crystal & space group & system & method & remark & result \\
\hline
Ni1 O4 S1 & No. 63 & double counting: following, bands: r2scan, kelvin: 600 & r2SCAN+DMFT at 600 K, paramagnetic & - & E_g (DMFT, paramagnetic) 5.9 eV; maximum persistent local moment μ_loc (one Cartesian component, paramagnetic DMFT) 1.89 μ_B; largest unscreened (instantaneous) local moment along one axis within DMFT 1.92 μ_B \\
Lu2V2O7 & P-1 & double counting: following, bands: pbesol, kelvin: 600 & PBEsol+DMFT at 600 K, paramagnetic & probably too wide & E_g (DMFT, paramagnetic) 1.47 eV \\
Mn5 O8 & No. 12 & - & PBEsol+DMFT at 600 K, paramagnetic & probably too wide & E_g (DMFT, paramagnetic) 2.52 eV \\
O4 Ti2 V1 & No. 20 & double counting: following, bands: r2scan, kelvin: 600 & r2SCAN+DMFT at 600 K, paramagnetic & - & E_g (DMFT, paramagnetic) 0.0 eV; maximum persistent local moment μ_loc (one Cartesian component, paramagnetic DMFT) 2.85 μ_B; largest unscreened (instantaneous) local moment along one axis within DMFT 2.94 μ_B \\
α-MnMoO4 & - & double counting: following, bands: r2scan, kelvin: 600 & r2SCAN+DMFT at 600 K, paramagnetic & - & E_g (DMFT, paramagnetic) 2.5 eV; maximum persistent local moment μ_loc (one Cartesian component, paramagnetic DMFT) 4.80 μ_B; largest unscreened (instantaneous) local moment along one axis within DMFT 4.82 μ_B \\
La4MgMo2O12 & R-3 & double counting: following, bands: pbesol, kelvin: 600 & PBEsol+DMFT at 600 K, paramagnetic & - & E_g (DMFT, paramagnetic) 0.0 eV; maximum persistent local moment μ_loc (one Cartesian component, paramagnetic DMFT) 0.84 μ_B; largest unscreened (instantaneous) local moment along one axis within DMFT 1.63 μ_B \\
O'3-NaNiO2 & - & double counting: following, bands: pbesol, kelvin: 600 & PBEsol+DMFT at 600 K, paramagnetic & - & E_g (DMFT, paramagnetic) 0.0 eV; maximum persistent local moment μ_loc (one Cartesian component, paramagnetic DMFT) 1.00 μ_B; largest unscreened (instantaneous) local moment along one axis within DMFT 1.35 μ_B \\
Mn1 S4 Zn3 & No. 121 & double counting: following, bands: pbesol, kelvin: 600 & PBEsol+DMFT at 600 K, paramagnetic & - & E_g (DMFT, paramagnetic) 2.74 eV; maximum persistent local moment μ_loc (one Cartesian component, paramagnetic DMFT) 4.77 μ_B; largest unscreened (instantaneous) local moment along one axis within DMFT 4.79 μ_B \\
Ba1 Mn2 O4 & No. 60 & double counting: following, bands: pbesol, kelvin: 600 & PBEsol+DMFT at 600 K, paramagnetic & - & E_g (DMFT, paramagnetic) 2.33 eV; maximum persistent local moment μ_loc (one Cartesian component, paramagnetic DMFT) 3.88 μ_B; largest unscreened (instantaneous) local moment along one axis within DMFT 3.96 μ_B \\